First-principles data

* clean (0001) surface of β-Si3N4, C atom (bonded to H, 2 C and Zr) of intact adsorbed ZrCp(NMe2)3, adsorbed at a surface density of 0.67 × 10¹⁴ per cm²: HSE06 ΔSCF on r2SCAN+rVV10 geometries (remark: not checked against measurements; the surface is metastable, as it has a lower form; partly dissociated, with a bond stretched by over 18%) shift in C 1s binding energy relative to the C with H, 2 C and Zr neighbours in gaseous ZrCp(NMe2)3 -0.71 eV
* amorphous SiO2 with 4.1 Si-CH3 per nm², C atom (in a molecule with no bond to the surface; bonded to 3 H and O) of intact adsorbed Hf(MeCp)2Me(OMe), coverage 0.69 per nm²: HSE06 ΔSCF on r2SCAN+rVV10 geometries (remark: not checked against measurements; one small patch, and a learned potential made the glass) core-level C 1s binding-energy shift (relative to C bonded to 3 H and O in gaseous Hf(MeCp)2Me(OMe)) -1.26 eV
* hydroxylated α-Al2O3(0001) surface with 15.3 bridging OH groups per nm², C atom (bonded to 3 H and C; one of 3 alike) of intact adsorbed Ta(NtBu)(NMe2)3, adsorbed at a surface density of 0.73 × 10¹⁴ per cm²: HSE06 ΔSCF on r2SCAN+rVV10 geometries (remark: not checked against measurements) core-level C 1s binding-energy shift (relative to C bonded to 3 H and C in gaseous Ta(NtBu)(NMe2)3) -0.95 eV
* amorphous HfO2 with a surface OH density of 6.7 nm⁻², C atom (bonded to 3 H and Si; one of 3 alike) of intact adsorbed SiMe3(OH), adsorbed at a surface density of 0.84 × 10¹⁴ per cm²: PBEsol ΔSCF on r2SCAN+rVV10 geometries (remark: not checked against measurements; one small patch, and a learned potential made the glass) core-level C 1s binding-energy shift (relative to C bonded to 3 H and Si in gaseous SiMe3(OH)) -1.13 eV
* bare Cu(110), C atom (in C2H6N; bonded to 3 H and N; one of 2 alike) of the adsorbed product of the step SiMe3(NMe2) → SiMe3* + NMe2*, coverage 0.93 per nm²: PBEsol ΔSCF on r2SCAN+rVV10 geometries (remark: not checked against measurements; the product may have lower forms) core-level C 1s binding-energy shift (relative to C bonded to 3 H and N in gaseous SiMe3(NMe2), after adding the adsorbate-free surface's work function) -1.73 eV
* hydroxylated wurtzite ZnO(0001), with 5.6 bridging OH per nm², C atom (in C2H5Zn; bonded to 3 H and C) of reacted ZnEt2 (split into C2H5Zn (on O) and C2H5 (on Zn)), coverage 0.92 per nm²: HSE06 ΔSCF on r2SCAN+rVV10 geometries (remark: not checked against measurements; the slab has an unscreened polarization field; other products may be lower) ΔBE(C 1s) relative to the C bonded to 3 H and C in gaseous diethylzinc -2.32 eV
* SiO2 on the {0001} faces of 4H-SiC, C atom (bonded to 1 N at 1.58 Å and 3 Si at 1.90 to 2.04 Å; bonded to the added N; 1.3 Å into the 4H-SiC from the interface at the Si face (0001) of 4H-SiC) at a Si dangling bond (backed by three C) with N in place of the Si (charge 0; 1.1 Å into the 4H-SiC from the interface at the Si face (0001) of 4H-SiC) in a stack: HSE06 ΔSCF (remark: atoms' shifts narrowly missed their lab check; one small model of the interface) E_B(C 1s) − ⟨E_B⟩(C 1s inside defect-free 4H-SiC) 1.51 eV
* Ru(0001)-(2×2) with 0.25 ML of O in hcp sites, C atom (in C14H17Ru; bonded to 2 H and C, and to 2 Ru of the surface) of the adsorbed product of the step Ru(EtCp)2 → C14H17Ru* + H* (Ru(EtCp)2 dissociates at a C-H bond of an ethyl's CH3), adsorbed at a surface density of 0.99 × 10¹⁴ per cm²: RPBE ΔSCF on r2SCAN+rVV10 geometries (remark: not checked against measurements; the product may have lower forms) core-level C 1s binding-energy shift (relative to C bonded to H, 2 C and Ru in gaseous Ru(EtCp)2, the lower in binding energy of 2 such, after adding the adsorbate-free surface's work function) -1.09 eV